First-principles data

[r2SCAN-D4/SMD//B3LYP-D4 with no outer waters] complexation reaction [CoCl2(H2O)4] + Cl⁻ ⇌ [CoCl3(H2O)3]⁻ + H2O in aqueous solution (remark: the same calculation in ωB97M-V/SMD missed its lab check; the method's mean absolute error on like measurements is 8.8 log units): log K for binding at 25 °C = 4.8
[HSE] undercoordinated Si site (one dangling bond, three bonds to Si) occupied by Sb instead of Si near the interface between a film of HfO2 and its Si(001) substrate, 0.7 Å from the bottom HfO2/Si(001) interface (interface 2), on the Si side (remark: one site in one model; shallow levels aren't counted): stable charge state throughout the Si band gap = 0.00 e
[GGA-PBEsol] Cu adatom on pseudomorphic 2 ML Ta/W(110) (remark: the same calculation in r2SCAN+rVV10 missed its lab check on metal adatoms; the added element's arrangement is assumed): energy change on adsorbing an isolated atom on the surface (negative if bound) = -3.997 eV
[RPBE//rev-vdW-DF2] *CH2CH → *CH2 + *CH on the Si-terminated (110) facet of Mo5Si3 (remark: not checked against measurements): ΔE_rxn (species adsorbed separately) = -0.12 eV
[GGA-PBEsol] Σ5 (210)[001] symmetric tilt grain boundary in diamond-cubic C (remark: not checked against measurements): grain boundary energy = 2.731 J/m²
[rev-vdW-DF2] clean (100) facet of TiN, ordered monolayer of the thiol C10H5F17S (R-SH → RS* + ½ H2, R = 1H,1H,2H,2H-perfluorodecyl), areal density 2.8 nm⁻², 1-molecule supercell: count of tail torsion angles in the gauche state = 0 per cell, average number of molecule–surface bonds = 2 per molecule, mean d(S_mol–Ti_surf) = 2.63 angstrom
[GGA-PBEsol] layered hexagonal (held flat) GaN with Mg on 16.7% of the cation sites and Si on 16.7% of the cation sites, stress-free, one quasi-random Ga32Mg8Si8N48 cell (remark: not checked against measurements): energy above the wurtzite phase = 394.3 meV per formula unit
[ωB97M-V/SMD//B3LYP-D4] the aqueous cleavage of the Si-C bond of Si(OH)F2-CH2SiH3 (a cluster model of SiC or SiCO) by acid hydrolysis with H3O⁺, 3 further explicit waters, etchant at 1 mol/L, associative path (remark: this method missed its lab check; probably too high, as the hydronium must stay beside the bond): ΔG‡ at 25 °C (maximum rise in G from the reactants or any prior minimum) = 188.3 kJ/mol, base-10 logarithm of the per-bond Eyring rate in s⁻¹ at 25 °C and an etchant concentration of 1 mol L⁻¹ = -20.2, decimal logarithm of the second-order Eyring rate coefficient per bond in dm³ mol⁻¹ s⁻¹ at 25 °C and infinite dilution = -20.2
[RPBE//rev-vdW-DF2] *SiClOCH3 → *CH3O + *SiCl on the Si-terminated (10-12) facet of NbSi2 (remark: the barrier may be too low, as DFT didn't follow the whole path): E_a from the adsorbed reactant = 0.20 eV
[ωB97M-V//ωB97X-D3(BJ)] gaseous Ir(CO)(PF3), name: carbonyl(trifluorophosphine)iridium: Ir 5d weight in the excess-electron MO of the relaxed anion = 72 %, Ir 6s weight in the excess-electron MO of the relaxed anion = 17 %, root-mean-square (RMS) radius of the orbital occupied by the extra electron in the geometry-optimized anion = 1.4 angstrom
[r²SCAN] α-cristobalite SiO2(101) with 4.9 single silanols per nm², recoil ejection of OH from the surface, kick along the outward normal to the group OH as a whole, which has 1 O-Si bond to the surface and whose O lies 0.18 Å below the highest atom, 1.63 nm² cell at 0 K (remark: on a coarse k-mesh that may miss the band edges): calculated E_g (slab, before recoil) = 6.77 eV
[r2SCAN with HSE06 band edges + a hydrogenic model with r2SCAN's band mass] tetragonal rutile SnO2, substitutional Cl impurity at the O site, best-case growth conditions for incorporation, μ_Cl = -1.71 eV and μ_O = -2.81 eV with the elemental standard states as zero (remark: not converged with the cell's size; not checked against measurements): ΔE_f(q = 0) with the Fermi energy at the VBM = 2.66 eV